Computed values

Crystal  Space group  Case  Theory  net spin moment [μB per atom]
VOF$_{2}$  Imm2, orthorhombic  sheet, 3-layer  LDA+U  0.25